Compound  Space group  Theory  Remark  Formation enthalpy [eV atom⁻¹]
La₂AlNiO₆  C2/m, no. 12  DFT-LDA  doubtful: it includes the strain energy of another functional's geometry  -3.1
In₃Ga₂AsBi₄  R3m, no. 160  PET-MAD-S 1.6 (machine-learned potential)  -  -0.1
CdSnGeZnO4  Pm  optB88-vdW  -  -1.4
Zn₂InAl₃O₈  R3̄m, no. 166  DFT (r2SCAN)  -  -2.6